Simulation summary

Mg2VSbO6 in R3 / r2SCAN+U / thermal-conductivity-weighted median phonon mean free path Λ50 at 300 K (Boltzmann transport, r2SCAN with Hubbard U) 58.6 nm / four-phonon contribution to the total scattering rate of heat-carrying phonons at 300 K (BTE, r2SCAN+U) 3.0 %
orthorhombic Ca2Cu3O5 in Cmmm / r2SCAN+U / thermal-conductivity-weighted median phonon mean free path Λ50 at 300 K (Boltzmann transport, r2SCAN with Hubbard U) 8.6 nm / four-phonon contribution to the total scattering rate of heat-carrying phonons at 300 K (BTE, r2SCAN+U) 15.6 %
BaMn2O4 in P21/m / r2SCAN+U / thermal-conductivity-weighted median phonon mean free path Λ50 at 300 K (Boltzmann transport, r2SCAN with Hubbard U) 9.7 nm / four-phonon contribution to the total scattering rate of heat-carrying phonons at 300 K (BTE, r2SCAN+U) 10.0 %
orthorhombic Cu2NiTeO6 in I212121 / r2SCAN+U / thermal-conductivity-weighted median phonon mean free path Λ50 at 300 K (Boltzmann transport, r2SCAN with Hubbard U) 11.3 nm / four-phonon contribution to the total scattering rate of heat-carrying phonons at 300 K (BTE, r2SCAN+U) 20.7 % / increase in κL for isotopically pure versus natural material at 300 K in r2SCAN+U 0.1 %
triclinic Sr12Fe8O27 in P-1 / r2SCAN+U / thermal-conductivity-weighted median phonon mean free path Λ50 at 300 K (Boltzmann transport, r2SCAN with Hubbard U) 29.8 nm / four-phonon contribution to the total scattering rate of heat-carrying phonons at 300 K (BTE, r2SCAN+U) 5.1 %
monoclinic Li5VSi2O8 in C2 / r2SCAN+U / thermal-conductivity-weighted median phonon mean free path Λ50 at 300 K (Boltzmann transport, r2SCAN with Hubbard U) 34.1 nm / four-phonon contribution to the total scattering rate of heat-carrying phonons at 300 K (BTE, r2SCAN+U) 8.4 %
rhombohedral Ba4CaMn2MoO12 in R3m / r2SCAN+U / thermal-conductivity-weighted median phonon mean free path Λ50 at 300 K (Boltzmann transport, r2SCAN with Hubbard U) 3.2 nm / four-phonon contribution to the total scattering rate of heat-carrying phonons at 300 K (BTE, r2SCAN+U) 22.9 %
rhombohedral Y3MoO6 in R-3 / r2SCAN+U / thermal-conductivity-weighted median phonon mean free path Λ50 at 300 K (Boltzmann transport, r2SCAN with Hubbard U) 109.7 nm / four-phonon contribution to the total scattering rate of heat-carrying phonons at 300 K (BTE, r2SCAN+U) 2.1 %
triclinic Cu2Mg(PO4)2 in P1 / r2SCAN+U / thermal-conductivity-weighted median phonon mean free path Λ50 at 300 K (Boltzmann transport, r2SCAN with Hubbard U) 50.0 nm / four-phonon contribution to the total scattering rate of heat-carrying phonons at 300 K (BTE, r2SCAN+U) 9.0 %
rhombohedral SrBiFeTiO6 in R3 / r2SCAN+U / thermal-conductivity-weighted median phonon mean free path Λ50 at 300 K (Boltzmann transport, r2SCAN with Hubbard U) 44.7 nm / four-phonon contribution to the total scattering rate of heat-carrying phonons at 300 K (BTE, r2SCAN+U) 14.7 %
hollandite-type MnO2 / r2SCAN+U / thermal-conductivity-weighted median phonon mean free path Λ50 at 300 K (Boltzmann transport, r2SCAN with Hubbard U) 139.4 nm / four-phonon contribution to the total scattering rate of heat-carrying phonons at 300 K (BTE, r2SCAN+U) 3.0 %
alpha-Cu3V2O8 / r2SCAN+U / thermal-conductivity-weighted median phonon mean free path Λ50 at 300 K (Boltzmann transport, r2SCAN with Hubbard U) 6.7 nm / four-phonon contribution to the total scattering rate of heat-carrying phonons at 300 K (BTE, r2SCAN+U) 22.7 %
NiTi2O5 in C2/c / r2SCAN+U / thermal-conductivity-weighted median phonon mean free path Λ50 at 300 K (Boltzmann transport, r2SCAN with Hubbard U) 39.3 nm / four-phonon contribution to the total scattering rate of heat-carrying phonons at 300 K (BTE, r2SCAN+U) 5.1 % / r2SCAN+U lattice thermal conductivity at 300 K for a grain size of 50 nm, normalized to the bulk value 57 %
spinel Ni2GeO4 / r2SCAN+U / thermal-conductivity-weighted median phonon mean free path Λ50 at 300 K (Boltzmann transport, r2SCAN with Hubbard U) 180.8 nm / four-phonon contribution to the total scattering rate of heat-carrying phonons at 300 K (BTE, r2SCAN+U) 3.1 %
double perovskite Sr2MnMoO6 in P21/c / r2SCAN+U / thermal-conductivity-weighted median phonon mean free path Λ50 at 300 K (Boltzmann transport, r2SCAN with Hubbard U) 20.8 nm / four-phonon contribution to the total scattering rate of heat-carrying phonons at 300 K (BTE, r2SCAN+U) 11.9 % / increase in κL for isotopically pure versus natural material at 300 K in r2SCAN+U 0.2 %
LiNi3O4 in C2/m / r2SCAN+U / thermal-conductivity-weighted median phonon mean free path Λ50 at 300 K (Boltzmann transport, r2SCAN with Hubbard U) 44.9 nm / 4ph share of the scattering rate of heat-carrying phonons (r2SCAN+U, 300 K) 9.25 %